- Si(100)-(2×1), with one Cl on each dimer atom, etch step (*Si)SiCl3 + Cl(g) → *Si• + SiCl4(g) (Cl• breaking the last Si-Si back bond; once the site has reacted with 2 Cl2), 1.18 nm² cell: transition-state theory on HSE06-D3(BJ)//r²SCAN+rVV10 (remark: this method missed its lab check on barriers; includes the strain of a crowded layer; semilocal DFT tends to lower or remove radicals' barriers) log10 of the rate constant (s⁻¹) from the adsorbed state at 25 °C 2.0, log10 of the rate constant (s⁻¹) from the adsorbed state at 250 °C 6.5, log10 of the rate constant (s⁻¹) from the adsorbed state at 600 °C 8.9
- silylated alpha-cristobalite SiO$_{2}$ (101) surface, 2.4 O-SiMe3 and 2.4 OH per square nanometer, etch step (*O)Si(CH3)3 + HF(g) + HF(g) → *OH + HF(g) + SiF(CH3)3(g) (HF breaking the last Si-O back bond, with a second HF as the proton's relay), cell area 1.63 nm²: transition-state theory on RPBE//r²SCAN+rVV10 (remark: r2SCAN+rVV10 missed its lab check on barriers; a higher saddle may lie on the way) log10 of the rate constant (s⁻¹) from the adsorbed state at 25 °C -11.6, log10 of the rate constant (s⁻¹) from the adsorbed state at 250 °C -1.4